Task: estimate the optB86b-vdW result for In2Sn [Fm-3m, No. 225].
Answer: volume 31 Å³ per atom